{"compound": "amorphous In-Ga-Zn oxide (In:Ga:Zn = 2:1:3)", "system": "O atom (bonded to 2 In and 2 Zn; to 1 In and 2 Zn without the defect; 2.96 Å from the defect) at an O vacancy holding one H (charge -1; as H on metal; the missing O was bonded to 1 In and 3 Zn; nearest metals In at 1.6 Å, Zn at 2.0 Å, Zn at 2.0 Å, Zn at 2.2 Å and Zn at 3.1 Å)", "method": "HSE06 on r2SCAN geometries", "remark": "such values missed their lab check; a learned potential made the glass; it may ionize in a larger cell; metals trap two of the electrons, and in HSE06 such forms are almost never as stable as charge +1", "¹⁷O quadrupole coupling C_Q (eQV_zz/h) [MHz]": 4.68}